Calculated properties

* Ho6WO12 in R-3: r2SCAN, Reuss's bound at 300 K BR (300 K, r2SCAN) 157.8 GPa
* Na7TaAs4 in P-43m: r2SCAN, of the electrons alone, at long wavelengths birefringence 0.000, real part of the refractive index 2.386
* KCu4S3 in Cmcm: r2SCAN+rVV10 volume 18.1 A^3/atom
* Heusler LiPd2Ga in Fm-3m, wavelength: 633, thickness: 10: PBEsol, for the best-conducting or the mean polarisation (remark: above a zero of ε1 at 4.42 eV that is too damped to count) lowest plasmon energy (best-conducting or mean polarization) 16.15 eV